With HSE06 hybrid DFT, we obtain for BeB2CN4 (space group Pmn21) (temperature: 300) a largest eigenvalue of the κ$_{l}$ tensor at 300 K (HSE06 + BTE) of 529.28 W/m-K, an average isotopically pure lattice thermal conductivity at 300 K (BTE, HSE06) of 595.18 W/m-K, a relative contribution of four-phonon processes to the scattering of heat-carrying modes at 300 K, from the Boltzmann transport equation with HSE06 of 0.6 %, a MFP below which phonons contribute 50% of κ$_{lat}$ at 300 K (HSE06, BTE) of 385.4 nm, a κ$_{ph}$(300 K) along a from HSE06 Boltzmann transport calculations of 465.49 W/m-K and a bb component of the lattice thermal conductivity tensor at 300 K (BTE with HSE06 force constants) of 515.00 W/m-K.
With HSE06 hybrid DFT, we obtain for orthorhombic O$_{6}$PbTa$_{2}$ (space group Pnma) (temperature: 300) a largest eigenvalue of the κ$_{l}$ tensor at 300 K (HSE06 + BTE) of 3.76 W/m-K, an average isotopically pure lattice thermal conductivity at 300 K (BTE, HSE06) of 2.32 W/m-K, a relative contribution of four-phonon processes to the scattering of heat-carrying modes at 300 K, from the Boltzmann transport equation with HSE06 of 11.1 %, a MFP below which phonons contribute 50% of κ$_{lat}$ at 300 K (HSE06, BTE) of 3.5 nm, a κ$_{ph}$(300 K) along a from HSE06 Boltzmann transport calculations of 1.73 W/m-K and a bb component of the lattice thermal conductivity tensor at 300 K (BTE with HSE06 force constants) of 3.76 W/m-K.
Calculations on trigonal O$_{6}$Re$_{2}$Si (space group P$\bar{3}$1m) (temperature: 300) with HSE06 hybrid DFT yield a largest eigenvalue of the κ$_{l}$ tensor at 300 K (HSE06 + BTE) of 67.97 W/m-K, an average isotopically pure lattice thermal conductivity at 300 K (BTE, HSE06) of 65.65 W/m-K, a relative contribution of four-phonon processes to the scattering of heat-carrying modes at 300 K, from the Boltzmann transport equation with HSE06 of 0.8 %, a MFP below which phonons contribute 50% of κ$_{lat}$ at 300 K (HSE06, BTE) of 218.9 nm, a κ$_{ph}$(300 K) along a from HSE06 Boltzmann transport calculations of 67.97 W/m-K and a bb component of the lattice thermal conductivity tensor at 300 K (BTE with HSE06 force constants) of 67.97 W/m-K.
Calculations on orthorhombic CsCuO (space group Ibca) with HSE06 hybrid DFT yield a largest eigenvalue of the κ$_{l}$ tensor at 300 K (HSE06 + BTE) of 0.51 W/m-K.
With HSE06 hybrid DFT, we obtain for LaSiO2N (space group P4/mmm) (temperature: 300, grain: 20) a largest eigenvalue of the κ$_{l}$ tensor at 300 K (HSE06 + BTE) of 12.18 W/m-K, an average isotopically pure lattice thermal conductivity at 300 K (BTE, HSE06) of 11.03 W/m-K, a relative contribution of four-phonon processes to the scattering of heat-carrying modes at 300 K, from the Boltzmann transport equation with HSE06 of 7.0 %, a MFP below which phonons contribute 50% of κ$_{lat}$ at 300 K (HSE06, BTE) of 12.4 nm, a κ$_{ph}$(300 K) along a from HSE06 Boltzmann transport calculations of 10.42 W/m-K and a bb component of the lattice thermal conductivity tensor at 300 K (BTE with HSE06 force constants) of 10.42 W/m-K.
Calculations on monoclinic Be$_{2}$Ge$_{5}$N$_{8}$ (space group C2/m) with HSE06 hybrid DFT yield a largest eigenvalue of the κ$_{l}$ tensor at 300 K (HSE06 + BTE) of 65.03 W/m-K.
With HSE06 hybrid DFT, we obtain for 4H-GaP (temperature: 300) a largest eigenvalue of the κ$_{l}$ tensor at 300 K (HSE06 + BTE) of 102.73 W/m-K, an average isotopically pure lattice thermal conductivity at 300 K (BTE, HSE06) of 106.07 W/m-K, a relative contribution of four-phonon processes to the scattering of heat-carrying modes at 300 K, from the Boltzmann transport equation with HSE06 of 16.4 %, a MFP below which phonons contribute 50% of κ$_{lat}$ at 300 K (HSE06, BTE) of 981.7 nm, a κ$_{ph}$(300 K) along a from HSE06 Boltzmann transport calculations of 102.73 W/m-K and a bb component of the lattice thermal conductivity tensor at 300 K (BTE with HSE06 force constants) of 102.73 W/m-K. In experiments on GaP (F-43m), the thermal conductivity is 0.77 W/(cm K) (300 K, n-type).
With HSE06 hybrid DFT, we obtain for hexagonal InGaO3 (space group P63/mmc) (temperature: 300) a largest eigenvalue of the κ$_{l}$ tensor at 300 K (HSE06 + BTE) of 22.26 W/m-K, an average isotopically pure lattice thermal conductivity at 300 K (BTE, HSE06) of 21.52 W/m-K, a relative contribution of four-phonon processes to the scattering of heat-carrying modes at 300 K, from the Boltzmann transport equation with HSE06 of 3.5 %, a MFP below which phonons contribute 50% of κ$_{lat}$ at 300 K (HSE06, BTE) of 95.7 nm, a κ$_{ph}$(300 K) along a from HSE06 Boltzmann transport calculations of 22.26 W/m-K and a bb component of the lattice thermal conductivity tensor at 300 K (BTE with HSE06 force constants) of 22.26 W/m-K.